crystal  symmetry  functional  result
YGaBr  P-3m1  r2SCAN+rVV10  Br 4p PDOS per atom integrated over occupied states 5.3; occupied Br 4p band centre relative to EF -4.90 eV
OsHfAs  No. 189  r2SCAN  volume 16.2 Å3/atom